Simulation summary

formula, symmetry, case, theory, remark, result
trigonal ScInGaN₃ (scandium indium gallium nitride), "P3̄m1, #164", -, DFT-LDA, -, calculated widest gap near the Fermi level 1.364 eV; calculated gap between filled and empty levels 1.364 eV
monoclinic Sn₃Ge₃Si, "Cm, #8", "indium dopant on a tin site (site 5 of 6), 1/18 substitution", HSE06 hybrid DFT, -, calculated gap between filled and empty levels 0.000 eV
tetragonal Ta₂NbWC₄ (tantalum niobium tungsten carbide), "P4mm, #99", "(110)-oriented surface, 11.1 Å slab", PET-OMAD-S (machine-learned potential), -, surface energy 1.42 J/m2
trigonal Ru-Rh compound Ru₁₁Rh₃, "P3m1, #156", "copper dopant on a rhodium site (site 2 of 3), 16.7% Cu doping", HISS, doubtful: the differences between the cells may be largely numerical noise or rounding, density of states within about 0.4 eV of the Fermi level 0.655 states/eV per atom
orthorhombic Ni-Cu-Al compound Ni₂Cu₅Al, "Pbam, #55", -, r2SCAN meta-GGA, -, density of states within about 0.4 eV of the Fermi level 0.327 states/eV per atom
hexagonal Ca-Zn compound CaZn, "P6₃/mmc, #194", "magnesium dopant on a zinc site (site 2 of 2), 1/16 substitution", r2SCAN meta-GGA, "doubtful: the k-mesh, or the interpolation on it, may be too coarse", lattice constant a 4.376 Å; mean distance from the doped site to its 3 nearest neighbours 2.630 Å; change in volume per atom 0.834 %
trigonal KGeO₆I, "P312, #149", "(112̄0)-oriented surface, 10.1 Å slab", r2SCAN meta-GGA, -, surface energy 0.98 J/m2
tetragonal Nb-Ir-Rh compound Nb₂IrRh, "P4/mmm, #123", -, HSE06 hybrid DFT, -, formation energy -0.61 eV/atom